| crystal | space group | case | method | remark | result |
|---|---|---|---|---|---|
| Ag₃Cu₃Sn₂ | Pm | +3% uniaxial strain along [100] | PET-OMAD-S (machine-learned potential) | - | strain energy 2.503 meV per atom; σ_uniaxial (tensile > 0) 1.710 GPa |
| CdZnO2 | P3m1 | - | PET-MAD-S 1.6 (machine-learned potential) | - | mean atomic volume 13.9 Å3/atom |
| Mo2S3Se | P3m1 | -1.5% uniaxial strain along [1-100] | DFT-LDA | doubtful: it includes the strain energy of another functional's geometry | strain energy -0.282 meV per atom |
| ordered Sc₀.₇₅In₀.₂₅N | C2/m | - | GLLB-SC | - | electron band mass 0.50 mₑ |